Simulation summary

crystal & symmetry & theory & density of states within about 0.2 eV of the Fermi level [states/eV per atom] \\
\hline
PtCu₃ & P4/nmm & DFT-PBEsol & 0.517 \\